First-principles data

Crystal	System	Theory	Energy of S = 3/2 above S = 1/2 [kJ mol⁻¹]
gaseous CuGa2(C5H10O2)2(tBu)4 (C5H10O2 has SMILES CC(C)(C[O-])C[O-])	from the crystal with space group P-1, 3 formula units per primitive cell, an ordered model of a disordered crystal	r2SCAN on an unrelaxed geometry taken from a crystal	421